DFT results

KReO<sub>4</sub> (I4<sub>1</sub>/a) by HSE06 -> calculated minimum vertical gap between the valence and conduction bands 5.67 eV